Calculated properties

Calculations on SbSeS5 in P1 with r2SCAN+rVV10 yield a formation energy of -0.01 eV per atom.
Calculations on benjaminite Ag3Bi7S12 with r2SCAN+rVV10, without spin-orbit coupling, at 300 K yield a density-of-states mass of the electrons of 0.50 mₑ and a density-of-states mass of the holes of 0.61 mₑ.
Calculations on zinc hexathiohypodiphosphate in C2/m with r2SCAN+rVV10 yield a volume of 19.8 Å³ per atom.
Calculations on Sr2La2O5 in Cmcm with DFT-r2SCAN yield a density of 5.62 g/cm³, an energy above competing phases of 57 meV/atom and a cohesive energy of 6.16 eV/atom.
With DFT-r2SCAN, we obtain for post-perovskite CaPtO3 (010) a surface energy of 1.66 J/m².
With PBE0, we obtain for Sc4In2O9 in P-3c1 a net magnetic moment of 0.00 μB per atom.
With DFT-r2SCAN, we obtain for Sr2Rh7P6 (101) in P-42_1m a work function of 3.80 eV.
Calculations on Ca4Mg3H14 in P-62m with r2SCAN with independent particles and HSE06's gap, where absorption reaches 1 per μm (remark: by direct transitions alone, 0.27 eV above the indirect gap) yield a photon energy at which absorption reaches 1 per μm of 4.48 eV.